Simulation summary

We ran r²SCAN+D3(BJ) on neutral H at an interstitial site in ordered Ga0.875Al0.125P (Pm, monoclinic) (32-atom host supercell) and found that its calculated widest gap near the Fermi level is 0.904 eV and its calculated gap between filled and empty levels is 0.261 eV.
When the (101) intermetallic CoCuSn4 surface (P4/mmm, tetragonal) (film 7.2 angstroms in thickness) is calculated with PBEsol, the calculated band gap is 0.00 eV.